Compound & Space group & Case & Method & Remark & Result \\
\hline
amorphous Si4O5N2 & - & reaction Si-N + NH3 → Si-NH2 + H-N of one molecule with one Si-N bond, at one 1.81 Å bond picked for a low transition state, with the attacked Si bonded to 2 O and 2 N, and the leaving N to 3 Si at angles of 86° and 150° to the bond & PBE0-D3(BJ) on r2SCAN+rVV10 geometries & the same calculation in r2SCAN+rVV10 missed its lab check on reaction energies; a learned potential made the glass & reaction energy relative to the gas-phase molecule and the pristine glass (negative = exothermic) -0.45 eV \\
C₂H₅* fragmentation step giving CH₃* + CH₂* on an Rh(111) slab & - & - & RPBE//rev-vdW-DF2 & - & energy barrier for the surface reaction from the adsorbed initial state 1.20 eV \\
As-substituted hexagonal MoSi₂(101̄1) (one Mo site, 2.4 Å below the Si-terminated surface) & - & - & rev-vdW-DF2 & this method missed its lab check on pure metals; metastable, as a structure with a displaced host atom lies over 1 eV lower & As-on-Mo defect formation energy E_f (chemical potentials: gas-phase AsH₃ − 3/2 H₂ for As, elemental solid for Mo) 2.99 eV; impurity segregation energy, E(this site) − E(same site type 4.6 Å deep) -0.83 eV \\
fcc Ir & Fm-3m & Ti migration by the vacancy mechanism, path: the lowest for long-range travel, on Ir's site, paired with a vacancy of Ir & PBEsol & a rival form or path lies close; this method missed its lab check & migration energy Em at ΔV/V0 = -1.5% (hydrostatic) 2.867 eV; migration energy Em at ΔV/V0 = +1.5% (hydrostatic) 2.631 eV; Em at -2% biaxial (111) in-plane strain, most favourable orientation 2.860 eV; Em at +2% biaxial (111) in-plane strain, most favourable orientation 2.439 eV; migration energy at -1% strain under uniaxial stress along [100], most favorable orientation 2.679 eV; migration energy at +1% strain under uniaxial stress along [100], most favorable orientation 2.570 eV \\
Al₈Mo₃ & C2/m, monoclinic & Al monovacancy (V_Al), Wyckoff 4i Al site, nearest atom Al at 2.65 Å, cell angle β = 101° & r²SCAN & - & point-defect relaxation volume from a 220-site supercell calculation -6.5 Å³; distance from the vacancy to the nearest Al atom 2.42 Å \\
Si₃H₈* → SiH₃SiH₂* + SiH₃* reaction on silicon-terminated PtSi(011) (axes b < a < c) & - & - & optB88-vdW//rev-vdW-DF2 & the same calculation in rev-vdW-DF2 missed its lab check & energy barrier for the surface reaction from the adsorbed initial state 0.68 eV; ETS − E(gas-phase reactant) 0.09 eV \\
a-InGaZnO₄ (low density, 5.53 g/cc) & - & O atom (bonded to 1 In and 2 Ga; 3.00 Å from the defect) at interstitial H (charge -1; as H on metal; nearest metals Zn at 1.6 Å, Zn at 1.7 Å, Zn at 2.9 Å, Zn at 3.1 Å and In at 3.3 Å) & HSE06 on r2SCAN geometries & such values missed their lab check; a learned potential made the glass; usually not the lowest form at this charge & ¹⁷O NMR quadrupolar coupling parameter C_Q 6.34 MHz \\
Hf₀.₅Zr₀.₅O₂ with the monoclinic P21/c structure and dual cation substitution by In (12.5%) and Nb (12.5%) & - & cell and ions relaxed to zero stress, single Hf₁₂Zr₁₂In₄Nb₄O₆₄ SQS cell & r2SCAN+rVV10 & not checked against measurements & Hill-averaged bulk modulus 161 GPa; shear modulus (Voigt–Reuss–Hill average) 89 GPa \\
L12 Al₃Sc & - & Hf at the Al position (Hf_Al) & PBEsol & not checked against measurements & lowest principal elastic dipole moment (positive sign: defect expands the lattice) 5.6 eV; median of the three elastic dipole tensor eigenvalues (positive when the crystal tends to expand) 5.6 eV; elastic dipole tensor, max. principal value (> 0 for expansion) 8.3 eV \\
O interstitial at the asymmetric Σ27 (1 4̄ 1)/(1̄1 4̄ 5) grain boundary in bcc W (θ = 35.4°) & - & number 12 of 88 candidate sites, most stable first, ranked by a machine-learned force field, solute areal density 0.78 nm⁻² & r2SCAN + Landauer transport & this method missed its lab check on pure metals' clean boundaries & ΔRA relative to the clean boundary -0.027 fΩ m²; resistance–area product (RA) 1.43 fΩ m²; R̄ (incident from (1 4̄ 1) grain) 55.5 %; R̄ (incident from (1̄1 4̄ 5) grain) 54.4 %; Landauer conductance per unit area 0.3856 ×10¹⁵ S/m² \\
the gas-phase dissociative electron attachment e⁻ + ZrMeF3 → ZrF3⁻ + CH3 & - & - & r2SCAN-D4//ωB97X-D3(BJ) & not checked against measurements & thermodynamic threshold energy at 0 K 2.14 eV \\
CaF2 & Fm-3m & Li on Ca's site & HSE06 & this charge state isn't settled & d_min(Li–F), q = +2 1.94 Å; off-centre displacement of the Li atom at charge +2 0.60 Å \\
otherwise clean Si (001)-2×1 surface with +3.0% in-plane lattice strain & - & reaction SiH2* → SiH* + H* (decomposition of an adsorbed fragment; the group's H moves to a surface Si atom that is bonded to its site) bridging neighbouring atoms of two dimers in one row (Si and Si), surface supercell of 2.51 nm² & transition-state theory on HSE06-D3(BJ)//r2SCAN+rVV10 & r2SCAN+rVV10 missed its lab check on barriers; a bare dimer is flat rather than buckled in some state; a state with two lone dangling bonds may have a lower, spin-polarized form; on this stretched face a flat dimer may be lower; the reference surface isn't in its lowest form & lg(k/s⁻¹), path start → TS, at 400 °C 6.0; lg(k/s⁻¹), path start → TS, at 600 °C 7.7; lg(k/s⁻¹), path start → TS, at 800 °C 8.8; lg(k/s⁻¹), path start → TS, at 1000 °C 9.5 \\
ClF adsorbed on bare Cu(111) & - & coverage 1.14 per nm², reacted: split into F (on Cu) and Cl (on Cu), 1 Cl-F bond opened & RPBE & the same calculation in r2SCAN+rVV10 missed its lab check & reactive adsorption energy from the gas (negative if exothermic) -3.73 eV \\
gas-phase reaction WO2Et2 → WO2Et + Et & - & - & a collision-limit estimate on ωB97M(2)//PBE0-D3(BJ) & not checked against measurements & log₁₀ of the upper-bound high-pressure-limit rate coefficient in s⁻¹ at 200 °C -15.4; log₁₀ of the upper-bound high-pressure-limit rate coefficient in s⁻¹ at 300 °C -9.3; log₁₀ of the upper-bound high-pressure-limit rate coefficient in s⁻¹ at 400 °C -5.0 \\
gas-phase dissociative ionization e⁻ + Si(OtBu)2 → Si(OtBu)⁺ + OtBu + 2 e⁻ & - & - & PBE0-D3(BJ)//ωB97X-D3(BJ) & not checked against measurements & thermodynamic threshold energy at 0 K 10.55 eV \\